Simulation summary

| compound | symmetry | case | method | defect formation energy E$_f$ (E$_F$ at midgap, most favorable chemical potentials) [eV] |
|---|---|---|---|---|
| Bi$_3$O$_6$Sc | #148 | Sc-site Ca ($\mathrm{Ca_{Sc}}$) | the study of a defect (r2SCAN, against HSE06's band edges) | -0.26 |